We ran r²SCAN ΔSCF on r²SCAN+rVV10 geometries on a surface Co atom (bonded to 7 Si, and to Br of the adsorbate; 0.5 Å below the adsorbate-free surface's top heavy atom; one of 2 alike) beside reacted SiBr4 (split into Br2Si (on Co and Si) and 2 × Br (on Co and Si)) on (111)-oriented CoSi₂ with a bare surface ending in the atomic planes Si, Co, Si (θ = 0.91 nm⁻²) (remark: its lab check passed, but had no case like this; other products may be lower) and found that its Co 2p3/2 BE shift from the substrate signal is -0.25 eV, its ΔBE_initial(Co 2p3/2) vs. substrate peak is -0.12 eV and its ΔBE_final(Co 2p3/2) vs. substrate peak is -0.13 eV. We ran PBEsol ΔSCF on r²SCAN+rVV10 geometries on a surface Co atom (bonded to 9 Co, and to O of the adsorbate; 0.1 Å above the adsorbate-free surface's top heavy atom; one of 2 alike) beside intact adsorbed acetone on bare Co(0001) slab (θ = 1.19 nm⁻²) (remark: about the mean of a spin-split line) and found that its Co 2p3/2 BE shift from the substrate signal is -0.15 eV. When a Co atom (bonded to H, 5 C and Co) of intact adsorbed dicobalt hexacarbonyl tert-butylacetylene on Ir(111)-(2×2)-O (θ = 1/4, fcc sites) (θ = 0.98 nm⁻²) is calculated with RPBE ΔSCF on r²SCAN+rVV10 geometries (remark: not checked against measurements; at best metastable, as a reacted form is lower; less sure for a transition metal in a compound), the core-level Co 2p3/2 binding-energy shift (relative to Co bonded to 5 C and Co in gaseous CCTBA, after adding the adsorbate-free surface's work function) is -1.39 eV.